Computed values

At the PET-MAD-S 1.6 (machine-learned potential) level, TiAl2Si (Cmcm) shows an incompressibility of 102 GPa. According to MACE-MPA-0 (machine-learned potential), orthorhombic Sr2Zn3 (Immm, No. 71) has an incompressibility of 28 GPa. According to MACE-MPA-0 (machine-learned potential), orthorhombic La4Ni4As2SbP (Imm2, No. 44) has an incompressibility of 89 GPa. According to PBEsol, hexagonal Cd3BAsO3 (P63/mmc, No. 194) has an incompressibility of 77 GPa. According to PBEsol, monoclinic Lu2Ge2O7 (lutetium digermanate) (C2/m, No. 12) has an incompressibility of 137 GPa. At the PET-OMat-S (machine-learned potential) level, tetragonal Au5SiP (P4/mmm, No. 123) shows an incompressibility of 115 GPa. According to HSE06, tetragonal Mg2Y (I4/mmm, No. 139) has an incompressibility of 40 GPa. According to SevenNet-l3i5 (machine-learned potential), Ta3NbNi4Ga4 (P-43m) has an incompressibility of 172 GPa. According to PBEsol, rhombohedral K4BeBi2 (R-3m, No. 166) has an incompressibility of 13 GPa. At the PET-MAD-S 1.6 (machine-learned potential) level, cubic V3PdN (Pm-3m, No. 221) shows an incompressibility of 210 GPa. According to PBEsol, Cs2CdGeCl6 (Fm-3m) has an incompressibility of 33 GPa. At the PBEsol level, Sn5C3Ge2 (I-4m2) shows an incompressibility of 86 GPa.